First-principles data

ωB97M(2) with measured sublimation enthalpies and rev-vdW-DF2's formation energy of the solid run on reaction 4 AlH3(N(CH3)3)(g) + NiCp(NO)(g) → NiAl3(s) + AlCp(g) + 4 N(CH3)3(g) + 7/2 H2(g) + NH3(g) + H2O(g) (remark: the same calculation in ωB97M-V missed its lab check) finished: reaction enthalpy at 298 K = -3.07 eV
HSE06 run on beta-Si3N4, As_N, N site, CN = 3 (Si), d_avg = 1.74 Å, M = 1 μB (q = -3), 0 μB (q = -4) (remark: it has rearranged away from the named sites; one charge is never the lowest (negative U); an unsure charge correction; such barriers missed their lab check, and real ones can be far lower) finished: classical capture barrier from the configuration-coordinate curves (electron capture at charge -3) = 0.01 eV, Marcus capture barrier (electron capture at charge -3) = 0.01 eV
rev-vdW-DF2 run on unfunctionalized Cu2O(111), ordered monolayer of the amine C18H39N (R-NH2 → RNH2*, R = octadecyl), 4.84 × 10¹⁴ molecules/cm², 3 per cell (remark: not checked against measurements; a non-stoichiometric surface may be more stable; not every molecule is bonded to the surface; includes a rearrangement of the surface) finished: reaction energy per molecule (from the uncoated surface and the gas, negative if favourable) = -2.69 eV, reaction energy per area (from the uncoated surface and the gas, negative if favourable) = -13.0 eV/nm²
transition-state theory on optB88-vdW//r²SCAN+rVV10 run on clean tungsten (110) surface, reaction HfCp(NMe2)3 → Hf(C5H5)(NMe2)2* + NMe2* (HfCp(NMe2)3 = (cyclopentadienyl)tris(dimethylamido)hafnium) at a full inhibitor layer of octylphosphonic acid (bound by OctPO3H2 → PC8H18O3* + ½ H2; 5.4 per nm²), less one molecule per cell,, in-plane cell area 1.48 nm², pressure of the gas 10 Pa (remark: not checked against measurements; a surface atom is drawn up, over an unknown barrier; from a constrained structure, not a true saddle; the inhibitors move aside, over an unknown barrier; the reference layer relaxed to a lower form; with estimated vibrations) finished: log10 of the rate constant of the reaction from the adsorbed state in s⁻¹ (250 °C) = -79.5
PBE0-D3(BJ)//ωB97X-D3(BJ) run on gas-phase ion-pair formation e⁻ + Ru(MeCp)(NH2) → Ru(NH2)⁺ + MeCp⁻ + e⁻ (remark: not checked against measurements) finished: thermochemical threshold energy at 0 K = 10.03 eV
transition-state theory on r²SCAN+rVV10 run on clean copper (111) surface, bis(diethylamino)silane adsorbed, in-plane cell area 1.48 nm², pressure of the gas 10 Pa finished: log10 of the equilibrium fractional coverage by the intact molecule, ignoring reactions (250 °C) = 0.0
r²SCAN+rVV10 run on adsorbate-free Co(0001), surface Co atom (bonded to 9 Co, and to O of the adsorbate; 0.2 Å above the adsorbate-free surface's top heavy atom) beside intact adsorbed HCOOH, surface coverage 1.19 nm⁻² finished: shortest bond length Co-Co = 2.48 Å, longest bond length Co-Co = 2.53 Å, bond length Co-O (to the adsorbate) = 2.05 Å
r²SCAN run on Ta-terminated rock-salt TaN(111) barrier layer of 7 atomic planes between fcc Cu(111) leads, bottom layer first, near-coincidence cell with 13, 9 and 13 surface unit cells, strain no more than 1.5%, twist angles between neighbouring crystals' close-packed directions θ1 = 14°, θ2 = 14°, parallel lead orientations (no twin) (remark: this method missed its lab check; an idealized interface) finished: work of adhesion (between the lower Cu and the TaN) = 4.03 J/m², work of adhesion (between the TaN and the upper Cu) = 4.02 J/m²
HSE06 on r²SCAN geometries run on amorphous In-Ga-Zn oxide (In:Ga:Zn = 2:3:1), O atom (bonded to 2 In and 1 Ga; 2.61 Å from the defect) at interstitial H (charge -1; as H on metal; nearest metals Ga at 1.6 Å, Zn at 1.7 Å, Ga at 2.5 Å, Ga at 3.0 Å and In at 3.0 Å) (remark: such values missed their lab check; a learned potential made the glass; usually not the lowest form at this charge; includes a lasting rearrangement of the glass) finished: quadrupole coupling C_Q of ¹⁷O = 5.43 MHz
ωB97M-V//ωB97X-D3(BJ) run on gas-phase dissociative electron attachment e⁻ + NEt → H2CN + CH3⁻, parent molecule: ethylnitrene (remark: not checked against measurements) finished: thermochemical threshold energy at 0 K = 0.91 eV
HSE06-D3(BJ)//r²SCAN+rVV10 run on a-SiO2 with a surface OH coverage of 4.1 per nm², reaction O-H* + HfCp2Cl2 → O-Hf(C5H5)Cl2* + CpH (HfCp2Cl2 = dichlorobis(cyclopentadienyl)hafnium) at a full inhibitor layer of (dimethylamino)trimethylsilane (bound by SiMe3(NMe2) + H* → SiC3H9* + C2H7N; 2.8 per nm²), surface cell area 1.45 nm² (remark: not checked against measurements; a spectator ligand has slipped on or left its metal; one patch of a glass that a learned potential made; the slab has a lower form) finished: reaction energy (from the separated reactants to the adsorbed products) = 3.05 eV
r²SCAN run on non-crystalline In–Ga–Zn oxide with [In]:[Ga]:[Zn] = 1:2:1, Ga atom (bonded to 4 O; 2.54 Å from the defect) at interstitial H (charge +1; as a hydroxyl; nearest metals In at 2.5 Å, Ga at 2.5 Å, In at 2.6 Å, Ga at 3.0 Å and Ga at 3.0 Å) (remark: such values missed their lab check; a learned potential made the glass; includes a lasting rearrangement of the glass) finished: quadrupole coupling C_Q of ⁷¹Ga = -20.1 MHz, field-gradient asymmetry η = 0.67
r²SCAN-D4/SMD//B3LYP-D4 run on wet chemical oxidation of the Si-Sn bond in SiGeSn (cluster model Si(OH)3-SnH3) by aqueous H2O2, 1 M etchant, 3 extra explicit solvent waters, competing path to the lowest found, oxidation in multiple steps (remark: this method missed its lab check) finished: Gibbs energy barrier at 25 °C (largest rise from the reactants or any minimum reached first) = 59.2 kJ/mol
PBEsol on r²SCAN geometries run on an extra Al atom in amorphous SiOCN with 11% H, charge +3, Fermi level at mid-gap, mean over cells' lowest sites (remark: not checked against measurements; the glass is a bond-switching model; the glass settled further in some cells) finished: solution energy (against bulk Al) = 4.26 eV, solution energy (against a free Al atom) = 0.45 eV
r²SCAN run on Ta2AlC [P63/mmc], Cu on Ta's site finished: magnetic moment of Cu = 0.0 μB, relaxation volume = -1.7 Å³, shortest Cu-C distance = 2.35 Å, shortest Cu-Al distance = 2.60 Å, shortest Cu-Ta distance = 3.04 Å
detailed balance with unit sticking on r²SCAN+rVV10//rev-vdW-DF2 run on BH2OC(CF3)(CHC(CF3)(O))* on Rh(111) (remark: the same calculation in rev-vdW-DF2 missed its lab check on binding energies; a bond is so stretched that an adsorbate may be little more than its pieces; some starts fell apart, so it may be short-lived; the slab's lower magnetic state isn't used) finished: log10 of the desorption rate constant in s⁻¹ (200 °C) = -16.0, log10 of the desorption rate constant in s⁻¹ (300 °C) = -9.9, log10 of the desorption rate constant in s⁻¹ (400 °C) = -5.8
scalar-relativistic r²SCAN run on C + Zr system (two neutral atoms in free space), in the lowest electronic state located finished: energy of the next electron configuration found above the lowest (1.1 Å apart) = 0.49 eV, energy of the next electron configuration found above the lowest (1.2 Å apart) = 0.80 eV, energy of the next electron configuration found above the lowest (1.3 Å apart) = 0.87 eV, energy of the next electron configuration found above the lowest (1.4 Å apart) = 0.67 eV, energy of the next electron configuration found above the lowest (1.5 Å apart) = 0.37 eV
rev-vdW-DF2 on r²SCAN+rVV10 geometries run on amorphous SiO2 with one OH group to six Si (modelled as Si36O75H6), reaction Si-O + NH3 → Si-NH2 + H-O of one molecule with one Si-O bond, at one 1.63 Å bond picked for a low transition state, with the attacked Si bonded to 4 O, and the leaving O to 2 Si at an angle of 138° to the bond (remark: the same calculation in r2SCAN+rVV10 missed its lab check on reaction energies; the glass is a bond-switching model) finished: reaction energy (from the free gas and the empty glass, negative if favourable) = 0.11 eV
CCSD(T)//ωB97X-D3(BJ) run on gas-phase ion-pair formation e⁻ + SH(NMe2) → S(NMe2)⁺ + H⁻ + e⁻ (remark: not checked against measurements) finished: thermochemical threshold energy at 0 K = 9.85 eV
r²SCAN run on monoclinic HfO2 [No. 14], S_O-H_i pair, charge +3, at a 3-fold site of O, C1 symmetry, atom: the defect's S, with 1 O and 3 Hf as neighbours finished: single-atom (Einstein) wavenumber (stiffest axis, with all other atoms held) = 479 cm-1, single-atom (Einstein) wavenumber (middle axis, with all other atoms held) = 351 cm-1, single-atom (Einstein) wavenumber (softest axis, with all other atoms held) = 290 cm-1
rev-vdW-DF2//PBE0-D3(BJ) run on gas-phase reaction Si2H6 → SiH4 + SiH2 (remark: the same calculation in ωB97M-V missed its lab check) finished: reaction enthalpy at 298 K = 223.6 kJ/mol
r²SCAN-D4//ωB97X-D3(BJ) run on gaseous IrBr, name: iridium monobromide (remark: not checked against measurements) finished: vertical ionization energy = 8.85 eV, adiabatic ionization energy = 8.78 eV
HSE06-D3//r²SCAN+rVV10 run on Cr(CO)6 adsorbed on hydroxylated α-Al2O3(0001), with 15.3 bridging OH per nm², coverage 0.73 per nm², intact (remark: not checked against measurements) finished: adsorption energy (negative if bound) = -0.54 eV
ωB97M-V//ωB97X-D3(BJ) run on gas-phase DEA channel GeH2(CH=CH2) + e⁻ → GeH2⁻ + C2H3 (remark: not checked against measurements) finished: thermochemical threshold energy at 0 K = 1.48 eV
r²SCAN+rVV10 run on Ba-doped Sr3Ti2O7 (Ruddlesden-Popper phase, 2 Sr replaced per 2 formula units), most stable of the configurations tested, unstressed I4/mmm structure (remark: not checked against measurements) finished: largest displacement of O from its ideal site = 0.09 Å
r²SCAN run on Sc2RuIn [P4/mmm] (remark: not checked against measurements) finished: share of the Fermi surface area (open sheets) = 83 %, share of the Fermi surface area (closed hole pockets) = 17 %
PBEsol run on N at the coincidence interface of Ru(0001) with bcc Ta(110), A = 0.76 nm² per solute, coincidence lattice of 6:5 surface meshes, azimuthal rotation 19.5°, Ta strained by 0.2% and -1.8% (remark: the same calculation in r2SCAN missed its lab check; an idealized interface, with no sites tried inside the Ta; the conductor would break within itself first) finished: Rice-Wang change in the work of separation per solute atom (negative if embrittling) (solute on the Ta fracture surface) = -1.11 eV
optB88-vdW//r²SCAN+rVV10 run on native oxide of molybdenum, modeled as amorphous MoO3 with 4.1 OH per nm², reaction Ru(chd)(CO)3 → Ru(chd)(CO)2* + CO (Ru(chd)(CO)3 = tricarbonyl(1,3-cyclohexadiene)ruthenium), surface cell area 1.46 nm² (remark: r2SCAN+rVV10 missed its lab check on barriers; an electron probably moves on adsorption; from a constrained structure, not a true saddle; one patch of a glass that a learned potential made) finished: activation barrier (from the adsorbed state) = 0.94 eV
r²SCAN+rVV10 run on a free-standing (101) film of 5 cation layers cut from rutile (P42/mnm) SnO2, bare (remark: not checked against measurements) finished: mean bond length of O bound to 2 cations (at the surface) = 1.99 Å, mean Bader charge of O bound to 2 cations (at the surface) = -1.20 e, mean bond length of O bound to 3 cations (at the surface) = 2.13 Å, mean Bader charge of O bound to 3 cations (at the surface) = -1.26 e
r²SCAN run on In2O3 in the amorphous state, O atom (bonded to 3 In; 3.04 Å from the defect) at an O vacancy holding one H (charge -1; as H on metal; the missing O was bonded to 3 In; nearest metals In at 1.8 Å, In at 1.9 Å, In at 2.2 Å, In at 3.5 Å and In at 3.5 Å) (remark: not checked against measurements; a learned potential made the glass; it may ionize in a larger cell; metals trap two of the electrons, and in HSE06 such forms are almost never as stable as charge +1; without the cell's charged background, about 0.2 eV higher per unit of positive charge; with the core hole its sign may differ) finished: initial-state O 1s binding-energy shift (relative to its element's mean in the defect-free film) = 0.16 eV, initial-state O 1s binding-energy shift (relative to the same atom without the defect) = 0.30 eV
B3LYP-D4/C-PCM with no outer waters run on [MnF5]2- (solvent: water), square pyramidal, quintet finished: highest harmonic wavenumber = 524 cm-1
ωB97X-D3(BJ) run on gaseous BrF⁻, doublet, anion of: bromine monofluoride finished: Br-F distance = 2.286 Å